DFT results

MgCuP in Pnma, +1.5% shear strain between [100] and [001] by HSE → computed band gap 0.52 eV
rock-salt PbTe in Fm-3m, +2.4% uniaxial strain along [001] by GLLB-SC → computed band gap 1.38 eV [observed: unstrained PbTe (cubic, Fm-3m): band gap = 0.31 eV (298 K)]
3R-MoS$_2$, biaxially strained by -0.75% in the (0001) plane by PBE+D3(BJ) → lowest ω$_{opt}$(Γ) (< 0 if imaginary) 288.1 1/cm
C15 ScAl$_2$ in Fd$\bar{3}$m by LDA → E$_f$ -0.54 eV/atom [observed: formation enthalpy = -141.6 kJ/mol (reaction calorimetry)]
Ir3Ni3Cd8 in C2/m, +1.6% biaxial strain in the (010) plane by SevenNet-0 (machine-learned potential) → E$_{strain}$ 2.804 meV atom⁻¹, ⟨σ$_∥$⟩ (tension positive) 1.529 GPa
orthorhombic ruthenium cobalt palladium silicide RuCoPdSi$_6$ in Imm2 by PET-OMat-S (machine-learned potential) → lowest ω$_{opt}$(Γ) (< 0 if imaginary) 88.94 1/cm
α-quartz SiO2 in P3221, -2% biaxial strain in the (0001) plane by GGA-PBE → lattice parameter a 4.929 angstrom, lattice parameter c 5.539 angstrom, volumetric mass density 2.568 g/cm³, average nearest-neighbor distance 1.624 angstrom, minimum first-shell coordination distance d$_{min}$ of Si 1.624 angstrom, maximum distance from Si to its first-shell neighbors 1.629 angstrom [observed: unstrained SiO2 (α-quartz, P3221): a = 4.914, c = 5.405 Å; unstrained SiO2 (β-quartz (low-temperature form, trigonal), P3121): density = 2.65 g/cm³ (293 K)]
tetragonal intermetallic RhAl$_4$ in I4/m, in the CoAl$_4$ lattice by revPBE → DOS within ~0.2 eV of E$_F$ 0.322 states/eV per atom
rhombohedral InGaSeTe in R3m by PBE+D4 (remark: doubtful: the gap is so narrow that the bands may be inverted) → directional harmonic mean hole mass ⟨1/m$_h$*⟩⁻¹ 0.086 m_0
hexagonal NbW$_2$CN$_2$ in P$\bar{6}$m2 by SCAN (remark: doubtful: it includes the strain energy of another functional's geometry) → E$_f$ -0.60 eV/atom
tetragonal lithium zinc oxide Li$_6$ZnO$_4$ in P4$_2$/nmc by rigid-ion Morse (force field) → average volume per atom 9.1 Å3/atom
rhombohedral tin silicide SnSi$_7$ in R3m, in the GeSi$_7$ lattice by LDA → computed band gap 0.00 eV
rhombohedral indium scandium oxide InScO$_3$ in R$\bar{3}$c by GGA-PBE (remark: without LO-TO splitting) → highest phonon wavenumber at q = 0 (without LO–TO splitting) 617 1/cm
Bi2S3, sheet by LDA → valence band maximum below the vacuum level 6.08 eV
trigonal CdGeNAs in P3m1, under an applied pressure of 3 GPa by GGA-PBEsol → average volume per atom 18.7 Å3/atom
cubic chromium nitride CrN in Fm$\bar{3}$m, in the NbN lattice by r²SCAN (remark: doubtful) → DOS within ~0.2 eV of E$_F$ 0.109 states/eV per atom